DFT-HSE06 predicts that the (110) facet of AgCu [No. 123] (8.2 Å thick) (remark: doubtful: it includes the strain energy of another functional's geometry) has an E$_{surf}$ of 1.0 J m⁻².

SevenNet-l3i5 (machine-learned potential) gives the (100) facet of Mg$_3$Rh$_2$Zn$_4$ [No. 12] (8.3 Å thick) an E$_{surf}$ of 1.1 J m⁻².

mBEEF gives the (110) facet of MgTiZn$_2$ [No. 225] (4.5 Å thick) (remark: doubtful: it includes the strain energy of another functional's geometry) an E$_{surf}$ of 1.2 J m⁻².

DFT-HSE06 gives the (100) facet of CaAg$_2$SiSe$_4$ [No. 23] (10.6 Å thick) (remark: doubtful: the cells may differ in a second way, such as a distortion that only some of them made, so their differences needn't come from the stated change) an E$_{surf}$ of 0.3 J m⁻².

mBEEF gives the (11$\bar{2}$0) facet of Ca$_2$NiCu [No. 160] (8.1 Å thick) (remark: doubtful: it includes the strain energy of another functional's geometry) an E$_{surf}$ of 0.8 J m⁻².

r²SCAN+rVV10 gives the (001) surface of Pb2STe [C2/m] (7.2 Å film) (remark: doubtful: it includes the strain energy of another functional's geometry) an E$_{surf}$ of 0.5 J m⁻².

DFT-HSE06 predicts that the (11-20) surface of Pd3Ge4 [R-3m] (3.9 Å film) (remark: doubtful: it includes the strain energy of another functional's geometry) has an E$_{surf}$ of 0.9 J m⁻².

DFT (LDA) predicts that the (001) facet of KAl$_2$NbO$_6$ [No. 15] (11.3 Å thick) (remark: doubtful: it includes the strain energy of another functional's geometry) has an E$_{surf}$ of 1.3 J m⁻².